Compound	Space group	measured	Functional	Result
Cs2Ca5ClF11	Cmmm	-	r2SCAN meta-GGA	mass density 3.55 g/cm³; energy above the convex hull of competing phases 64 meV/atom; atomization energy per atom 5.03 eV per atom
tetragonal NbAu$_{4}$	I4/mmm, No. 139	-	r2SCAN meta-GGA	mass density 16.70 g/cm³; atomization energy per atom 4.12 eV per atom; total density of states (TDOS) at E$_{F}$ 0.472 per eV per atom
tetragonal CuBeO$_{2}$	P4$_{1}$2$_{1}$2, No. 92	-	r2SCAN+U	mass density 4.88 g/cm³; energy above the convex hull of competing phases 168 meV/atom
triclinic BiCu$_{3}$SnS$_{4}$	P1, No. 1	-	r2SCAN+rVV10	mass density 5.67 g/cm³; energy above the convex hull of competing phases 31 meV/atom; atomization energy per atom 3.77 eV per atom; total density of states (TDOS) at E$_{F}$ 0.41 per eV per atom
orthorhombic Ca$_{2}$OSe	Pmmm, No. 47	-	r2SCAN meta-GGA	mass density 3.55 g/cm³; energy above the convex hull of competing phases 60 meV/atom; atomization energy per atom 5.09 eV per atom
triclinic CaZr$_{5}$C$_{3}$	P$\bar{1}$, No. 2	-	r2SCAN meta-GGA	mass density 4.96 g/cm³; energy above the convex hull of competing phases 59 meV/atom; atomization energy per atom 6.61 eV per atom; total density of states (TDOS) at E$_{F}$ 0.39 per eV per atom
orthorhombic MnScThO$_{5}$	Pnma, No. 62	-	r2SCAN+U	mass density 6.47 g/cm³; energy above the convex hull of competing phases 166 meV/atom
tetragonal Fe$_{8}$Ge$_{2}$Si$_{9}$	P$\bar{4}$c2, No. 116	-	r2SCAN meta-GGA	mass density 5.84 g/cm³; energy above the convex hull of competing phases 217 meV/atom; atomization energy per atom 4.61 eV per atom
orthorhombic CsNa$_{2}$YBi$_{2}$	Pmmn, No. 59	-	r2SCAN meta-GGA	mass density 4.95 g/cm³; energy above the convex hull of competing phases 51 meV/atom; atomization energy per atom 2.62 eV per atom
Cu3NiO5	P63/mmc	-	r2SCAN+U	mass density 5.82 g/cm³; energy above the convex hull of competing phases 142 meV/atom; total density of states (TDOS) at E$_{F}$ 0.32 per eV per atom
monoclinic CsFeO$_{2}$	C2, No. 5	-	r2SCAN+U	mass density 3.72 g/cm³
hexagonal Ta$_{5}$C$_{3}$	P6$_{3}$/mmc, No. 194	-	r2SCAN meta-GGA	mass density 14.73 g/cm³; energy above the convex hull of competing phases 175 meV/atom; atomization energy per atom 8.36 eV per atom; total density of states (TDOS) at E$_{F}$ 0.57 per eV per atom
orthorhombic Sc$_{2}$SnS$_{4}$	Pnma, No. 62	-	r2SCAN meta-GGA	mass density 3.70 g/cm³; energy above the convex hull of competing phases 34 meV/atom; atomization energy per atom 4.96 eV per atom
orthorhombic CoGe$_{2}$	Cmce, No. 64	CoGe2 (face-centered orthorhombic): density 7.5 g/cm³	r2SCAN meta-GGA	mass density 8.00 g/cm³; atomization energy per atom 4.17 eV per atom; total density of states (TDOS) at E$_{F}$ 0.331 per eV per atom
Cr7N	I4/mmm	-	r2SCAN meta-GGA	mass density 6.50 g/cm³; energy above the convex hull of competing phases 31 meV/atom; atomization energy per atom 3.83 eV per atom; total density of states (TDOS) at E$_{F}$ 0.16 per eV per atom
Sc4B3Bi	P3	-	r2SCAN meta-GGA	mass density 5.23 g/cm³; energy above the convex hull of competing phases 94 meV/atom; atomization energy per atom 5.28 eV per atom; total density of states (TDOS) at E$_{F}$ 0.49 per eV per atom
orthorhombic Ba$_{2}$Sn	Pnma, No. 62	-	r2SCAN meta-GGA	mass density 4.90 g/cm³; energy above the convex hull of competing phases -64 meV/atom; atomization energy per atom 3.21 eV per atom
tetragonal W$_{2}$B	I4/mcm, No. 140	density 17.13 g/cm³ (X-ray density)	GGA-PBEsol	mass density 17.27 g/cm³; energy above the convex hull of competing phases -15 meV/atom; total density of states (TDOS) at E$_{F}$ 0.60 per eV per atom
V6OsSi	Pm-3	-	r2SCAN meta-GGA	mass density 8.28 g/cm³; atomization energy per atom 5.54 eV per atom; total density of states (TDOS) at E$_{F}$ 0.717 per eV per atom
orthorhombic Ba$_{2}$(AsO$_{4}$)F	Pbcm, No. 57	-	r2SCAN+rVV10	mass density 5.11 g/cm³; energy above the convex hull of competing phases 28 meV/atom; atomization energy per atom 5.34 eV per atom
Nb10V7Ge3	C2/m	-	r2SCAN meta-GGA	mass density 7.86 g/cm³; atomization energy per atom 5.65 eV per atom; total density of states (TDOS) at E$_{F}$ 1.033 per eV per atom
cubic Ti$_{2}$O$_{3}$	Ia$\bar{3}$, No. 206	Ti2O3 (R-3c): density 4.486 g/cm³ (298 K), cohesive energy 6.641 eV per atom (heats of formation)	r2SCAN meta-GGA	mass density 4.46 g/cm³; energy above the convex hull of competing phases 52 meV/atom; atomization energy per atom 6.69 eV per atom; total density of states (TDOS) at E$_{F}$ 0.40 per eV per atom
orthorhombic Ni$_{2}$SiO$_{4}$	Pnma, No. 62	density 4.921 g/cm³ (olivine, from X-ray cell)	r2SCAN+U	mass density 4.89 g/cm³; energy above the convex hull of competing phases -8 meV/atom
Pt2SnVSe6	P3m1	-	r2SCAN+rVV10	mass density 7.88 g/cm³; energy above the convex hull of competing phases 125 meV/atom; atomization energy per atom 4.19 eV per atom; total density of states (TDOS) at E$_{F}$ 0.39 per eV per atom